DFT results

According to r²SCAN, Ca₂PbI₆ (space group No. 162) has an electron effective mass m* of 0.98 m_e.
According to r²SCAN, SiS₂ (space group No. 14) has an electron effective mass m* of 0.57 m_e.
According to r²SCAN, Ag₂AuVSe₄ (space group No. 111) (remark: doubtful) has an electron effective mass m* of 3.91 m_e.
According to GAM, Fr₂KAlCl₆ (space group No. 225) has an electron effective mass m* of 0.40 m_e.
According to GGA-PBEsol, Li4SSe (space group P4/mmm) has an electron effective mass m* of 0.38 m_e.
At the SOGGA level, Sr2La2O5 (space group Cmce) shows an electron effective mass m* of 1.23 m_e.
According to r2SCAN+D3(BJ), In4Sb4Se3S (space group Cm) has an electron effective mass m* of 0.41 m_e.
According to LAK, CdHg2S3 (space group Cmc21) has an electron effective mass m* of 0.08 m_e.
At the GGA-PBEsol level, Pb₅SSe₂Te₂ (space group No. 107) shows an electron effective mass m* of 0.56 m_e.
According to GGA-PBEsol, CsTl₂NbTe₄ (space group No. 121) has an electron effective mass m* of 0.82 m_e.
At the rMS-RPBEl level, CaAgAsO₄ (space group No. 82) shows an electron effective mass m* of 0.52 m_e.
According to r²SCAN, RaBiSbO₆ (space group No. 5) has an electron effective mass m* of 0.45 m_e.
According to HSE, Cs₂N₃Br (space group No. 127) has an electron effective mass m* of 0.68 m_e.
According to r²SCAN, Y₆TaNbO₁₄ (space group No. 5) (remark: doubtful) has an electron effective mass m* of 1.36 m_e.
According to MS2, BeCdSnSiP₄ (space group No. 82) has an electron effective mass m* of 0.32 m_e.
At the PBEsol+D3(BJ) level, K₂PbSeTe (space group No. 11) shows an electron effective mass m* of 0.37 m_e.
According to r2SCAN+rVV10, PtS₂Cl₂ (space group No. 12) (remark: doubtful) has an electron effective mass m* of 0.96 m_e.
At the r²SCAN level, RbAuS₂ (space group No. 63) shows an electron effective mass m* of 0.62 m_e.
According to DFT-LDA, SrPbHf₂O₆ (space group No. 8) has an electron effective mass m* of 0.61 m_e.
According to r2SCAN+D3(BJ), AuGaGeSe4 (space group C2) has an electron effective mass m* of 0.13 m_e.
At the PBEsol+D3(BJ) level, a two-dimensional structure of Mg₂Al₂Se₃Te₂ (space group No. 164) (2-layer) shows an electron effective mass m* of 0.26 m_e.
According to r²SCAN, ZnV₂O₆ (space group No. 38) has an electron effective mass m* of 1.77 m_e.
According to GGA-PBEsol, RbHI₂ (space group No. 140) (remark: doubtful) has an electron effective mass m* of 0.29 m_e.
According to GGA-PBEsol, LiBS₂ (space group No. 122) has an electron effective mass m* of 0.41 m_e.